1. first transition state in the aqueous cleavage of the Zn-O bond of Zn(OH)(H2O)2-OSn(OH)3 (a cluster model of an oxide of In, Ga, Zn or Sn, such as IGZO or ITO) by HF2⁻, 3 further explicit waters, etchant at 1 mol/L, a path on which the metal first binds the new group; at this point: Zn-F forms: B3LYP-D4/C-PCM Zn-O distance (bond to the leaving group) 1.967 Å, magnitude of the imaginary frequency 109 cm-1, Zn-F distance (forming bond) 2.557 Å, angle between the forming bond and the bond to the leaving group 82 degrees
2. SiF2I adsorbed on Si-terminated NbSi2(10-12): r2SCAN+rVV10//rev-vdW-DF2 (remark: the same calculation in rev-vdW-DF2 missed its lab check; some starts fell apart, so it may be short-lived) formation energy (against HF(g), SiH4(g), HI(g) and H2(g)) -4.36 eV
3. clean (111) surface of copper, surface Cu atom (bonded to 9 Cu, and to Ge of the adsorbate; level with the adsorbate-free surface's top heavy atom; one of 3 alike) beside reacted GeH2 (split into Ge (on Cu) and 2 × H (on Cu)), surface coverage 1.14 nm⁻²: r2SCAN ΔSCF on r2SCAN+rVV10 geometries (remark: its lab check passed, but had no case like this; other products may be lower) core-level Cu 2p3/2 binding energy (from the Fermi level, calibrated to one measured line) 932.88 eV, core-level Cu 2p3/2 binding-energy shift (relative to the substrate's own line) 0.07 eV, initial-state part of the Cu 2p3/2 shift (relative to the substrate's own line) 0.16 eV, final-state (screening) part of the Cu 2p3/2 shift (relative to the substrate's own line) -0.09 eV
4. antipolar orthorhombic (Pbca) Hf0.5Zr0.5O2 with Mg on 3.12% of the cation sites and compensating vacancies on 1.56% of the O sites, clamped to the polar phase's (001) plane at -3% biaxial strain, in its own lowest orientation, one quasi-random Zr16Hf15MgO63 cell: DFT-LDA (remark: not checked against measurements) energy relative to the polar Pca21 film -86.1 meV per formula unit
5. N₂* dissociation to 2 N* on Mo(110): r2SCAN+rVV10//rev-vdW-DF2 (remark: the same calculation in rev-vdW-DF2 missed its lab check) activation barrier from the adsorbed reactant 0.69 eV, energy of the transition state relative to the gas-phase reactant -1.11 eV
6. fluorinated monoclinic HfO2(-111), with 18.3 F per nm², one impact of a neutral 25 eV F atom, incident along the normal, on a line that passes 1.14 Å from F 1.0 Å above the top and 1.30 Å from Hf 0.5 Å below the top, slab at 0 K: r2SCAN+rVV10 on r2SCAN geometries (remark: not checked against measurements; one trajectory, not a mean) lasting energy change (of the relaxed slab holding the F and whatever left it, at rest, over the untouched slab and the free projectile) -0.67 eV
7. interstitial O in amorphous In-Ga-Zn oxide (In:Ga:Zn = 1:1:2), at a site where it rests at charge 0 as a peroxide ion, with O bonded to Zn at 1.96 Å, In at 2.16 Å, and O bonded to Zn at 2.00 Å, Zn at 2.25 Å, Fermi level at the conduction band minimum, against ½O2: HSE (remark: a learned potential made the glass; not checked against measurements, and a related check on crystals missed; a single hole may be bound too weakly; one site in one model) formation energy (charge -1) 0.54 eV
8. the reaction CHNH* → HCN* + H* on Ir(111): RPBE//rev-vdW-DF2 (remark: not checked against measurements) reaction energy (each species adsorbed separately) 0.54 eV
9. first intermediate in the aqueous cleavage of the Si-Si bond of Si(BH3⁻)(SiH3)(OH)-SiH3 (a cluster model of silicon with boron) by OH⁻, 3 further explicit waters, etchant at 1 mol/L, associative path; at this point: adduct: B3LYP-D4/C-PCM (remark: continuum solvation is poor at so high a charge) Si-Si distance (bond to the leaving group) 2.564 Å
10. Ag [#225], W replacing Ag at the coherent twin interface with (111) twin plane: r²SCAN (remark: this method missed its lab check) change in the fault energy per 1% of sites (estimated for a dilute random solution) 1.2 mJ/m²
11. an extra Mo atom in amorphous silicon oxycarbide with 9% C and no H, charge +1, Fermi level at mid-gap, mean over cells' lowest sites: HSE06 on r2SCAN geometries (remark: not checked against measurements; the glass is a bond-switching model) solution energy (against a free Mo atom) -1.58 eV
12. α-cristobalite SiO2(101) with 4.9 single silanols per nm², surface O atom (bonded to H and Si, and to Hf of the adsorbate; level with the adsorbate-free surface's top heavy atom) beside the adsorbed product of the step O-Hf(C5H5)(NMe2)2* + NH3 → O-Hf(NH2)(NMe2)2* + CpH (earlier: HfCp(NMe2)3 binds at O-H and loses NMe2 as HNMe2), coverage 0.61 per nm²: r2SCAN ΔSCF on r2SCAN+rVV10 geometries (remark: its lab check passed, but had no case like this; the product may have lower forms) core-level O 1s binding energy (from the vacuum level of the adsorbate-free surface, calibrated to one measured line) 538.96 eV, core-level O 1s binding-energy shift (relative to the substrate's own line) 0.99 eV, initial-state part of the O 1s shift (relative to the substrate's own line) 0.83 eV, final-state (screening) part of the O 1s shift (relative to the substrate's own line) 0.16 eV